r²SCAN+D3(BJ) gives Nb2Mo3Se10 (Cm) a volume of 20.9 Å³ per atom.
PET-OMat-S (machine-learned potential) gives La7YGe3Se5 (R3m) a volume of 29.0 Å³ per atom.
SevenNet-l3i5 (machine-learned potential) predicts that hexagonal Hf6PdGa2 (P-62m, #189) has a volume of 20.1 Å³ per atom.
PET-OMAD-S (machine-learned potential) predicts that RuPb2 (P4/mmm) has a volume of 23.6 Å³ per atom.